Simulation summary

| Formula | Symmetry | System | Functional | Remark | Result |
|---|---|---|---|---|---|
| Ga2AlPAs2 | Imm2 | - | LDA | - | calculated VBM–CBM gap 0.89 eV |
| Cd2SbPO6 | - | sheet | LDA | doubtful | CBM depth below vacuum 6.14 eV |
| zinc blende Si0.5Ge0.5 | - | (110) face, 15.9 Å film, hydrogen-capped | r2SCAN | - | CBM depth below vacuum 3.46 eV |
| BiSb3Se4Te2 | Pm, No. 6 | 2D sheet, 2 layers | HSE06@PBE | - | calculated smallest direct gap 0.854 eV |